LiCdCoF$_6$ (P-31c), ferromagnetic (0001) sheets with alternating magnetization; LDA+U (remark: doubtful: it includes the strain energy of another functional's geometry); energy difference ΔE relative to the calculation started from ferromagnetic (FM) order: -3.19 meV per Co atom
perovskite strontium cobaltite, ferromagnetic (001) sheets with alternating magnetization; AM05 (remark: doubtful: it includes the strain energy of another functional's geometry); energy difference ΔE relative to the calculation started from ferromagnetic (FM) order: 96.10 meV per Co atom